Lu2GaAlO6 in Cm by PBEsol → volume 11.9 Å³/atom